When silicon on a lattice site (Si_C) in diamond (C) (charge 0, atom: C with 3 C at 1.52 Å and 1 Si at 1.72 Å, 1.7 Å from the defect) is calculated with r2SCAN ΔSCF (remark: such values missed their lab check; r2SCAN's shift here is over 100% off that measured for like bonds), the C 1s core-level shift (CLS) referenced to the ideal bulk crystal is -1.19 eV, the initial-state C 1s binding-energy shift with respect to the pristine crystal is -1.27 eV and the final-state contribution to the C 1s core-level shift relative to the perfect crystal is 0.08 eV.
When the reaction Si-H + HF → Si-F + H2 of one molecule with one Si-H bond in a-Si:H with 10 at.% H (H12Si108 model) (mean from a sample of 3 typical bonds) is calculated with rev-vdW-DF2 on r2SCAN+rVV10 geometries (remark: the same calculation in r2SCAN+rVV10 missed its lab check on reaction energies; a learned potential made the glass; some cells of the glass have a lower form), the energy change on reaction (starting from the free gas and the empty glass, by-product lost to the gas phase, negative if energetically favoured) is -0.92 eV.
When Hf0.5Zr0.5O2 (polar orthorhombic Pca2₁) doped with Mg on 3.12% of the cation sublattice and charge-balanced by vacancies on 1.56% of O sites ((111) thin film, in-plane biaxial strain +1%, one Zr16Hf15MgO63 quasirandom supercell, homogeneous ferroelectric switching along the Pbcm path in which O²⁻ penetrates the cation planes) is calculated with r2SCAN meta-GGA (remark: the same calculation in r2SCAN+rVV10 missed its lab check; real films switch at far lower fields), the E_c (intrinsic, max. path slope, forward) is 17.2 MV/cm and the intrinsic E_c from the steepest slope of the path (backward) is 16.4 MV/cm.
When a Si atom (bonded to N and 3 C) of intact adsorbed SiMe3(NMe2) on pristine Co(0001) (at a coverage of 1.19/nm²) is calculated with r2SCAN ΔSCF on r2SCAN+rVV10 geometries (remark: its lab check passed, but had no case like this; the hole is probably overscreened in this small cell), the Si 2p3/2 core-level binding energy relative to E_F (calibrated against one experimental peak) is 101.04 eV.
When tetragonal P42/nmc ZrO2 with Ga substituting 6.25% of the cation sites and charge-compensating vacancies on 1.56% of the O sites (-1% biaxial strain relative to the polar phase's (001) plane, lowest-energy orientation for this phase, one Zr30Ga2O63 SQS cell) is calculated with DFT (PBEsol) (remark: the same calculation in r2SCAN+rVV10 missed its lab check), the one third of the trace of the static dielectric tensor at fixed strain is 41.1, the zero-frequency out-of-plane permittivity, strain-clamped, with in-plane fourfold axis is 53.1, the minimum principal value of the static relative permittivity tensor at fixed strain is 20.2, the intermediate principal static dielectric constant at constant strain is 50.0 and the ε_max^S (static, largest principal value) is 53.2.
We ran ωB97M-V//ωB97X-D3(BJ) on the gas-phase dissociation InF3(thf) → InF2(thf) + F (thf: tetrahydrofuran) (remark: not checked against measurements) and found that its bond dissociation energy at 0 K is 4.74 eV.
When MoO2Cl2 on Ru(0001) with every fcc hollow filled by H (molecular adsorption, coverage 0.99 nm⁻²) is calculated with r2SCAN+rVV10 (remark: not checked against measurements), the adsorption energy, defined as E(adsorbate/surface) − E(surface) − E(free adsorbate) is -0.48 eV.
We ran transition-state theory on optB88-vdW//r2SCAN+rVV10 on aniline adsorbed on β-Si3N4(0001) with 6.0 Si-H and 6.0 NH per nm² (1.50 nm² cell, gas at 10 Pa) (remark: not checked against measurements) and found that its log₁₀ of the equilibrium fractional surface coverage of the undissociated molecule at 250 °C, reactions excluded is -6.4.
We ran DFT-LDA on polar orthorhombic (Pca21) HfO2 with Gd on 12.5% of the cation sites and Nb on 12.5% of the cation sites (stress-free, one quasi-random Hf24Gd4Nb4O64 cell) (remark: not checked against measurements) and found that its a-axis length is 5.205 Å, its b-axis length is 5.011 Å and its c-axis lattice parameter is 5.031 Å.
We ran DD-PBE0 on HSE06 geometries on a phosphorus monovacancy (V_P) in zinc-blende GaP (charge 0, spin 1/2, about Cs symmetry, nucleus: P with 4 Ga at 2.35 to 2.38 Å, 4.57 Å from the atom with the most spin, mean of 2 alike) (remark: this charge is never the stable one) and found that its N↑ − N↓ in the atom's Voronoi cell is 0.039 electrons.
We ran vdW-DF2 on C2H6 adsorbed on bare CoSi2(111), ending in a Si-Co-Si trilayer (coverage 0.91 per nm², intact) (remark: not checked against measurements) and found that its adsorption energy, defined as E(adsorbate/surface) − E(surface) − E(free adsorbate) is -0.20 eV.
When Cl substituting for Si at the Σ5 (210)[001] symmetric tilt grain boundary in fluorite NiSi2 (area per solute atom of 1.30 nm²) is calculated with r2SCAN meta-GGA (remark: not checked against measurements; the cut leaves faces that lie above the crystal's plain ones), the Δ(2γ_int) per solute atom in the Rice-Wang model, solute at its most stable site on either fracture surface (negative = embrittling) is -2.68 eV, the change in work of separation per unit area (solute at its most stable site on either fracture surface) is -0.33 J/m2 and the solute segregation energy to the free surface of NiSi2, substitutional bulk reference, most favourable site on either fracture surface (negative favours segregation) is -4.70 eV.
We ran r2SCAN+rVV10 on the band of the bend of OH bonded to Si (the highest in wavenumber of 4 such; one mode per cell) on amorphous SiO2 with a surface OH density of 4.1 nm⁻² (1.5 nm² surface cell) (remark: such values missed their lab check in r2SCAN+rVV10; one small patch, and a learned potential made the glass) and found that its wave number (harmonic) is 1143 cm^-1 and its harmonic freq. (deuterated, H → D) is 831 cm^-1.
We ran one-shot HSE06 on r2SCAN+rVV10 orbitals and geometries on an isolated slab with 5 metal-atom layers built from bulk ferroelectric Pca21 HfO2 in the (111) orientation (c-axis polarization, per 45 Å² cell: 2 extra OH⁻ on the positive side, 2 extra H⁺ on the negative side) (remark: not checked against measurements; sensitive to the arrangement of H; the k-mesh can miss a band edge) and found that its electron affinity (EA) based on the bulk conduction band edge, on the face with positive polarisation charge is 0.15 eV and its bulk-referenced electron affinity (negative polarization face) is 0.08 eV.
When an O atom (in OH; bonded to H, and to Ti of the surface; one of 2 alike) of reacted H2O2 (split into 2 × OH (on Ti)) on (111)-oriented TiN with O on every N site of the next growth layer and H attached to one of every three such O atoms (at a coverage of 1.08/nm²) is calculated with PBEsol ΔSCF on r2SCAN+rVV10 geometries (remark: its lab check passed, but had no case like this; an idealized termination; other products may be lower), the O 1s core-level binding energy relative to E_F (calibrated against one experimental peak) is 531.74 eV.
When W_Ga-H complex near the a-HfO2/a-InGa3Zn2O8 interface (4.0 angstroms inside the InGa3Zn2O8 (amorphous) from interface 1) is calculated with HSE06 hybrid DFT (remark: one site in one model), the net spin magnetic moment in charge state +4 is 0.00 μ_B.
When MoO2Cl2 adsorbed on a full inhibitor layer of pyridine (bound by pyridine → C5H4N* + H*; 3.8 per nm²), less one molecule per cell, on clean (001) surface of C54-type TiSi2 (surface cell area 1.57 nm²) is calculated with transition-state theory on rev-vdW-DF2//r2SCAN+rVV10 (remark: not checked against measurements; the slab has a lower form; with estimated vibrations), the E_a(molecular desorption, 400 °C) in the Arrhenius rate law is 1.38 eV, the decadic logarithm of the molecular desorption rate constant in s⁻¹ at 250 °C is 4.6, the decadic logarithm of the molecular desorption rate constant in s⁻¹ at 400 °C is 7.6 and the decadic logarithm of the molecular desorption rate constant in s⁻¹ at 550 °C is 9.4.
When the gas-phase dissociative electron attachment e⁻ + Rh(thd)(CO)2 → Rh(CO)2⁻ + thd (thd: 2,2,6,6-tetramethyl-3,5-heptanedionato) is calculated with PBE0-D3(BJ)//ωB97X-D3(BJ) (remark: not checked against measurements), the thermodynamic threshold (T = 0 K) is 2.15 eV.
We ran r2SCAN meta-GGA on a Zn atom (bonded to 4 O; 3.26 Å from the defect) at an O vacancy (charge +2; the missing O was bonded to 1 In, 1 Ga and 1 Zn; nearest metals Ga at 1.9 Å, In at 2.1 Å, Zn at 2.3 Å, Zn at 3.2 Å and Zn at 3.3 Å) in amorphous In-Ga-Zn oxide (In:Ga:Zn = 1:1:4) (remark: such values missed their lab check; a learned potential made the glass; includes a lasting rearrangement of the glass; the sign means little, as η is near 1) and found that its zinc-67 quadrupolar coupling C_Q is 10.9 MHz and its electric field gradient asymmetry parameter is 0.97.
When one Hf atom on free-standing monolayer 1H-TaS2 with one S vacancy in the upper face is calculated with rev-vdW-DF2 (remark: not checked against measurements), the E_b(top→bottom) through the sheet, referenced to the landing site is 2.30 eV and the activation energy for passing through the sheet from below, starting from the landing site is 2.04 eV.
When Ta2/Ti(0001) (energetically best arrangement flat on the substrate) is calculated with DFT (PBEsol) (remark: includes a change of the slab's own moment; the program warned about an electronic state; the slab's magnetism may be an artefact), the closest Ta···Ta contact within the cluster is 2.52 Å, the shortest adsorbate–Ti(surface) distance is 2.58 Å, the Hirshfeld-partitioned net spin moment on the supported cluster is 0.0 μ_B and the metal–support adhesion energy of the whole cluster, with the free cluster held in its adsorbed shape (positive if bound) is 10.50 eV.
We ran CCSD(T)//ωB97X-D3(BJ) on the gas-phase dissociative ionization e⁻ + AlCl2(NEtMe) → AlCl2⁺ + NEtMe + 2 e⁻ (remark: not checked against measurements) and found that its thermodynamic threshold (T = 0 K) is 11.88 eV.
When the initial uptake of SiH4 with no inhibitor on clean silicon (100) with p(2×2) buckled dimers versus amorphous HfO2 with OH groups at a density of 6.7 nm⁻² (at 10 Pa precursor) is calculated with transition-state theory on HSE06-D3(BJ)//r2SCAN+rVV10 (no better than guessing on published processes) (remark: r2SCAN+rVV10 missed its lab check on sticking probabilities; first steps on ideal surfaces, not a film's selectivity; one patch of a glass that a learned potential made; this approach missed its lab check on selectivity), the common logarithm of the uptake rate on bare Si normalized to that on HfO2 at 400 °C is 5.0, the common logarithm of the uptake rate on bare Si normalized to that on HfO2 at 500 °C is 4.3 and the common logarithm of the uptake rate on bare Si normalized to that on HfO2 at 600 °C is 3.0.
When interstitial molybdenum (Mo_i) in ScAl7N8 (Cm) (alloy with ordered site occupancies) is calculated with r2SCAN meta-GGA, the nearest-neighbour Mo–N distance, charge state +5 is 1.81 Å, the nearest-neighbour Mo–N distance, charge state +3 is 2.12 Å, the nearest-neighbour Mo–N distance, charge state +2 is 2.15 Å, the nearest-neighbour Mo–N distance, charge state +1 is 2.26 Å and the nearest-neighbour Mo–N distance, charge state 0 is 2.20 Å.